Calculated properties

At the PET-OMat-S (machine-learned potential) level, the (100) surface of MnCoNi2 (I4/mmm) (3.5 Å film) shows a surface energy σ of 2.16 J m-2. According to r²SCAN, Al₂MnV(110) surface (F4̄3m, No. 216) (8.3 Å thick film) (remark: doubtful) has a surface energy σ of 1.31 J m-2. At the PBEsol level, CuScOS(112̄0) surface (R3̄m, No. 166) (3.6 Å thick film) shows a surface energy σ of 0.80 J m-2. At the r2SCAN+rVV10 level, the (101) surface of Cr8Rh (I4/mmm) (5.4 Å film) shows a surface energy σ of 3.66 J m-2. According to r²SCAN, Ga₂Au₂MgSr(101̄0) surface (P3̄m1, No. 164) (11.6 Å thick film) has a surface energy σ of 1.15 J m-2. At the optB86b-vdW level, GaCuPt₂(100) surface (I4/mmm, No. 139) (9.9 Å thick film) (remark: doubtful: it includes the strain energy of another functional's geometry) shows a surface energy σ of 1.93 J m-2. According to PBEsol, In₂Au₄MgCa(112̄0) surface (R3̄m, No. 166) (7.1 Å thick film) has a surface energy σ of 0.81 J m-2. According to HSE06, Mg₂RaS₃(010) surface (Immm, No. 71) (5.2 Å thick film) has a surface energy σ of 0.36 J m-2. According to HSE12, AgMgF₄(001) surface (P2₁/c, No. 14) (13.5 Å thick film) (remark: doubtful: it includes the strain energy of another functional's geometry) has a surface energy σ of 0.47 J m-2. According to HSE06, BiYLaTe(112̄0) surface (R3m, No. 160) (9.0 Å thick film) (remark: doubtful: it includes the strain energy of another functional's geometry) has a surface energy σ of 0.84 J m-2. According to r²SCAN, NbRbS₃(010) surface (Cmc2₁, No. 36) (12.2 Å thick film) (remark: doubtful: it includes the strain energy of another functional's geometry) has a surface energy σ of 0.14 J m-2. According to HISS, the (001) surface of NbIr (Pmma) (14.5 Å film) (remark: doubtful: it includes the strain energy of another functional's geometry) has a surface energy σ of 2.71 J m-2.